compound; symmetry; functional; result
Mg2ZnCdS4; Cm; PBEsol; "mean distance from Zn to its 4 nearest neighbours 2.353 Å; mean distance from Cd to its 4 nearest neighbours 2.508 Å"
ordered Mg0.625Zn0.375O; Pm; PBEsol; "mean distance from Zn to its 4 nearest neighbours 1.982 Å; mean distance from Mg to its 4 nearest neighbours 1.973 Å"
HgMg2Zn2SeTe4; Cm; PBEsol; "mean distance from Zn to its 4 nearest neighbours 2.617 Å; mean distance from Mg to its 4 nearest neighbours 2.738 Å"
CuZnHgBSe4; C2; r2SCAN; mean distance from Zn to its 4 nearest neighbours 2.459 Å
Mg3ZnCd2S4Se2; P1; r2SCAN; mean distance from Zn to its 4 nearest neighbours 2.380 Å
ordered Mg0.4Zn0.2Cd0.4O; Cm; r2SCAN; "mean distance from Zn to its 4 nearest neighbours 1.992 Å; mean distance from Cd to its 4 nearest neighbours 2.202 Å"
Zn2HfO4; C2/m; HSE06; mean distance from Zn to its 4 nearest neighbours 1.983 Å
ordered Mg0.25Zn0.75S0.5Se0.5; Pm; PBEsol; "mean distance from Zn to its 4 nearest neighbours 2.396 Å; mean distance from Mg to its 4 nearest neighbours 2.467 Å"